{"formula": "O1-NiO2", "sg": "P-3m1", "case": "started as C2/m", "xc": "PBEsol+DMFT", "max. long-lived d moment (PM state) [Bohr magnetons]": 0.020, "instantaneous d-shell moment (maximum over sites) [Bohr magnetons]": 1.198}
{"formula": "Mn₃GeTe₄", "sg": "No. 121", "xc": "PBEsol+DMFT", "remark": "not the ground state", "max. long-lived d moment (PM state) [Bohr magnetons]": 4.808, "instantaneous d-shell moment (maximum over sites) [Bohr magnetons]": 4.828}
{"formula": "Mn₂Cl₂BrI", "sg": "No. 160", "case": "+1% uniaxial deformation along [0001], cell otherwise fixed", "xc": "PBEsol+DMFT", "max. long-lived d moment (PM state) [Bohr magnetons]": 4.881, "instantaneous d-shell moment (maximum over sites) [Bohr magnetons]": 4.892}
{"formula": "Mn-Fe-Pt compound Mn₅Fe₂Pt₃", "sg": "No. 123", "case": "cell parameters taken from Mn₅Fe₂Ni₃", "xc": "PBEsol+DMFT", "max. long-lived d moment (PM state) [Bohr magnetons]": 3.521, "instantaneous d-shell moment (maximum over sites) [Bohr magnetons]": 3.688}